WRuCoNi intermetallic in Pmmm, orthorhombic by r2SCAN → lowest optical phonon at the zone centre (negative if imaginary) 136.1 cm⁻¹
KCaBr$_3$ (potassium calcium bromide) in Cmcm, orthorhombic, under biaxial strain of -0.75% in the (001) plane by PBEsol → lowest optical phonon at the zone centre (negative if imaginary) 39.28 cm⁻¹
V2Mo3 in R-3m by PBEsol → lowest optical phonon at the zone centre (negative if imaginary) 211.2 cm⁻¹
F5 N2 P1 in P1, triclinic, at 1.5 GPa by rVV10 → lowest optical phonon at the zone centre (negative if imaginary) 36.84 cm⁻¹
C2 Si1 Zr1 in P6$_3$mc, hexagonal by PBEsol → lowest optical phonon at the zone centre (negative if imaginary) 42.51 cm⁻¹
lanthanum platinum antimonide LaPtSb in P3m1, trigonal by r2SCAN → lowest optical phonon at the zone centre (negative if imaginary) 48.22 cm⁻¹
H$_4$NI phase III by PET-MAD-S 1.6+D3(BJ) (machine-learned potential) → lowest optical phonon at the zone centre (negative if imaginary) 37.73 cm⁻¹
potassium barium rhenium oxide KBa$_2$ReO$_6$ in Fm-3m, cubic by MACE-MPA-0+D3(BJ) (machine-learned potential) → lowest optical phonon at the zone centre (negative if imaginary) -170.3 cm⁻¹